Within PBE0, Ge₈S₃SeSn₄Te₈ (P3m1) (remark: doubtful: it includes the strain energy of another functional's geometry) is found to have an alloy formation enthalpy from the P3m1 parent compounds SnGe₂SeTe₂ and SnGe₂STe₂ of 0.421 meV/atom.